{"formula": "adsorbed CHC on CoAl(110) (mixed Al/Co termination, O precoverage 6.6 nm⁻²)", "case": "supercell area of 0.91 nm²", "xc": "r2SCAN+rVV10//rev-vdW-DF2", "remark": "the same calculation in rev-vdW-DF2 missed its lab check on clean surfaces; the energy of spin polarization is rev-vdW-DF2's; the slab's lower magnetic state isn't used", "ΔE_form (ref. CH4(g) and H2(g)) [eV]": 2.40, "adsorption energy difference from the bare surface (positive if weaker) [eV]": -0.19}
{"formula": "single zirconium adatom at a close-packed step of Cu(100)", "xc": "transition-state theory on PBEsol with r2SCAN+rVV10's prefactor", "remark": "the same calculation in r2SCAN+rVV10 missed its lab check on barriers; the adatom is metastable, as it's lower once it enters or rearranges the surface; the prefactor is assumed, and may be tenfold off", "k_ex,down per path (T = 25 °C) [s⁻¹]": 3e+08, "k_ex,down per path (T = 100 °C) [s⁻¹]": 1.9e+09, "k_ex,down per path (T = 250 °C) [s⁻¹]": 1.5e+10, "k_ex,down per path (T = 400 °C) [s⁻¹]": 4.9e+10}
{"formula": "amorphous-phase ZnSnO3", "case": "reaction Zn-O + H2O → Zn-OH + H-O of one molecule with one Zn-O bond, at one 1.98 Å bond picked for a low product, with the attacked Zn bonded to 5 O, and the leaving O to 2 Zn and 2 Sn at angles of 94°, 102° and 108° to the bond", "xc": "PBE0-D3(BJ) on r2SCAN+rVV10 geometries", "remark": "a learned potential made the glass; the attacked bond doesn't fully break", "calculated Γ-point band gap of the cell at the transition state [eV]": 3.11, "calculated Γ-point band gap of the product supercell [eV]": 3.26}
{"formula": "α-cristobalite SiO2(101) with 4.9 single silanols per nm²", "case": "reaction O-GaMe2* + tBuOH → O-GaMe(OtBu)* + CH4 (co-reactant's ligand exchange; following O-H* + GaMe3 → O-GaMe2* + CH4; the grafted Ga is bonded to one O and one OH of the surface), 1.63 nm² cell", "xc": "HSE06-D3(BJ)//r2SCAN+rVV10", "remark": "not checked against measurements", "pre-reaction adsorption energy (negative = energetically favorable) [eV]": -1.06, "ΔE_rxn (separated reactants → separated products) [eV]": -0.70, "net energy change from isolated reactants to isolated products at the most favorable site examined [eV]": -1.23, "reaction energy ΔE from non-interacting reactants to adsorbed products, desorption not included [eV]": -0.95, "E_des of the gas-phase product [eV]": 0.25}
{"formula": "Si(110), with one H on each top Si atom, then modified (added HF: 4.8 per nm²)", "case": "recoil ejection of H from the surface, kick along the outward normal to the H atom, which has 1 H-Si bond to the surface and lies 0.05 Å below the highest atom, 1.25 nm² cell at 0 K", "xc": "r2SCAN+rVV10 on r2SCAN geometries", "remark": "the same calculation in r2SCAN missed its lab check on differences between elements' cohesive energies", "unrelaxed removal energy of neutral H (all atoms fixed) [eV]": 3.83}
{"formula": "a-In–Ga–Zn–O with cation ratio In:Ga:Zn = 5:1:6", "case": "Ga atom (bonded to 4 O; 3.65 Å from the defect) at interstitial H (charge -1; as H on metal; nearest metals Zn at 1.6 Å, Zn at 1.7 Å, In at 3.1 Å, In at 3.4 Å and Zn at 3.4 Å)", "xc": "r²SCAN", "remark": "not checked against measurements; a learned potential made the glass; usually not the lowest form at this charge; includes a lasting rearrangement of the glass; without the cell's charged background, about 0.2 eV higher per unit of positive charge; with the core hole its sign may differ", "Ga 1s binding energy shift without final-state effects, relative to the Ga average in the defect-free film [eV]": 0.16, "initial-state gallium 1s core-electron binding energy minus that of the same atom without the defect [eV]": 0.25}
{"formula": "BH2 adsorbed on Ir(211) with an F precoverage of 14.6 nm⁻²", "case": "supercell area of 1.09 nm²", "xc": "rev-vdW-DF2", "remark": "this method missed its lab check on clean surfaces; the layer rearranges into a higher form than its reference, and a lower one may exist; the layer has a lower arrangement that the search missed", "ΔE_form (ref. BH3(g) and H2(g)) [eV]": -1.82}
{"formula": "initially bare CoSi2(111), ending in a Si-Co-Si trilayer, after adsorbing 8.2 I per nm²", "case": "reaction 1/2 I2(g) → I(surface), 1.10 nm² cell", "xc": "r2SCAN+rVV10", "remark": "not checked against measurements", "mean energy of reaction for building up this coverage from zero [eV]": -1.44, "mean ΔE_rxn from 3.6 nm⁻² up to this coverage [eV]": -1.27}
{"formula": "Σ5 (310)[001] symmetric tilt coincidence-site-lattice boundary in CsCl-type IrAl with Mo occupying the Al site", "case": "one segregated atom for every 0.85 nm² of boundary", "xc": "RPBE", "remark": "not checked against measurements", "Rice-Wang change in work of separation per solute atom, solute left in its as-cleaved position (negative if embrittling) [eV]": 0.87}
{"formula": "Ag diffusion along the Rh(111)/Ti-terminated TiN(111) coincidence interface", "case": "16:13 coincidence cell, rotation angle 13.9°, TiN strained by -0.4% and -0.4%", "xc": "RPBE", "remark": "the same calculation in r2SCAN missed its lab check; an idealized interface", "energy of Ag in the substitutional position above its ground-state configuration there [eV]": 0.00}
{"formula": "amorphous Ga-Zn oxide (Ga:Zn = 1:2)", "case": "O atom (bonded to 1 Ga and 3 Zn; 3.22 Å from the defect) at an O vacancy (charge +2; the missing O was bonded to 1 Ga and 2 Zn; nearest metals Zn at 2.3 Å, Zn at 2.6 Å, Ga at 2.9 Å, Zn at 3.1 Å and Zn at 3.1 Å)", "xc": "HSE06 on r2SCAN geometries", "remark": "such values missed their lab check; a learned potential made the glass", "¹⁷O quadrupole coupling constant (C_Q) [MHz]": -3.52}
{"formula": "short-circuited CoSi2(001)/ZrO2(001)/CoSi2(001) capacitor with a ferroelectric Pca2_1 film and Co-terminated electrodes", "case": "8 cation planes thick, fluorite-type CoSi2 strained to fit the film, abrupt single-domain model, polarization counted from cubic fluorite, polarized from bottom to top, with one O moved from the film's outermost layer into the electrode at the top interface, one per 53 Å², neutral cell", "xc": "LDA on r2SCAN+rVV10 geometries", "remark": "the same calculation in r2SCAN+rVV10 missed its lab check", "energy change on moving that oxygen atom into the electrode [eV]": 3.25}